First-principles data

compound	space group	theory	optical dielectric constant (real part, 633 nm)	ε″(633 nm)
La6AsP2S3	C2/m, No. 12	r2SCAN+rVV10	4.6	0.85